Compound  Symmetry  System  Theory  Remark  Result  experiment
CuS  F-43m, no. 216  -  r2SCAN  -  density ρ 4.606 g/cm³; average nearest-neighbour interatomic distance 2.237 Å; unit-cell edge length a 5.166 Å; shortest Cu nearest-neighbor distance 2.237 Å  CuS (P63/mmc): density = 4.64 g/cm³ (298 K); CuS (zincblende, F-43m): a = 5.387 Å (film, electron diffraction)
BaLaCuS2Se  Cmcm, no. 63  -  PBEsol  -  enthalpy of formation -1.71 eV per atom  -
Ba2CdSeO6  Fm-3m, no. 225  -  HSE06  -  calculated bandgap 1.61 eV  -
Cs5AgAs2  R-3m, no. 166  -  r2SCAN  -  enthalpy of formation -0.46 eV per atom  -
Mn3FeV2Al2  Fmmm  -  PBEsol  doubtful  bulk modulus B 210 GPa  -
FeTi2Si2  P4/mbm, no. 127  -  PBEsol  -  density ρ 5.095 g/cm³; average nearest-neighbour interatomic distance 2.384 Å; unit-cell edge length a 5.984 Å; unit-cell parameter c 3.782 Å; avg. NN distance at the Si site (9 neighbors) 2.507 Å  -
CoGaGe  Pnma, no. 62  -1.5% biaxial strain in the (001) plane  BEEF-vdW  -  electronic density of states near the Fermi level (within about 0.4 eV) 0.631 states/eV per atom; E_strain 3.544 meV atom⁻¹; mean biaxial stress (tension positive) -2.279 GPa  -
C12H14Ru  P2_12_12_1, no. 19  at 1.5 GPa  r2SCAN+D3(BJ)  -  lowest zone-center optical phonon frequency (negative if imaginary) 38.85 1/cm  -
Y5LiIn4  P4/mmm, no. 123  at 3 GPa  LDA  -  electronic density of states near the Fermi level (within about 0.2 eV) 0.689 states/eV per atom  -
MoW2Se3Te3  P3m1, no. 156  -  WC  -  electronic density of states near the Fermi level (within about 0.2 eV) 0.371 states/eV per atom  -
CdZn3Se4  I-42m, no. 121  -  r2SCAN  -  cell volume per atom 24.0 Å^3/atom  -
Zn5STe4  R-3m, no. 166  -  r2SCAN  -  cell volume per atom 22.0 Å^3/atom  -
TaNb2Mo3  P2/m, no. 10  -0.5% biaxial strain in the (001) plane  r2SCAN  -  cell volume per atom 16.6 Å^3/atom  -
Co4PtNi  P-6m2, no. 187  -  MACE-MPA-0 (machine-learned potential)  without LO-TO splitting  top zone-centre optical mode 258 1/cm  -
Zr4Co4AlSn  C2/m  -  r2SCAN-L  doubtful: it includes the strain energy of another functional's geometry  enthalpy of formation -0.39 eV per atom  -
In2PbF4  I4/mmm, no. 139  -  GW (G₀W₀@PBEsol)  -  calculated bandgap 2.32 eV  -